Calculated properties

At the optPBE-vdW level, a (10-10)-oriented surface of Co$_{2}$Ni$_{2}$Cu (#164) (4.3 Å film) shows a net magnetic moment of 0.94 μB per atom. At the DFT (LDA) level, a (110)-oriented surface of NpSe (#225) (12.1 Å film) shows a net magnetic moment of 2.13 μB per atom. According to DFT-HSE06, Sc3Ir2Co (Cmmm) has a net magnetic moment of 0.04 μB per atom. According to HSE12, VBiO$_{3}$ (#62) has a net magnetic moment of 0.40 μB per atom.